Computed values

Compound; Case; Theory; Remark; Cu 2p3/2 XPS peak position on a Fermi-referenced binding-energy scale calibrated with one measured line [eV]; Cu 2p3/2 relative binding energy (substrate line set to zero) [eV]; Initial-state component of the Cu 2p3/2 binding energy shift with respect to the substrate line [eV]; Final-state component of the Cu 2p3/2 CLS (referenced to the substrate line) [eV]
clean Cu(111); "surface Cu atom (bonded to 9 Cu, and to As of the adsorbate; level with the adsorbate-free surface's top heavy atom; one of 3 alike) beside reacted AsCl3 (split into As (on Cu) and 3 × Cl (on Cu)), areal coverage of 1.14 per square nanometer"; r2SCAN ΔSCF on r2SCAN+rVV10 geometries; "its lab check passed, but had no case like this; other products may be lower"; 932.91; 0.10; 0.20; -0.10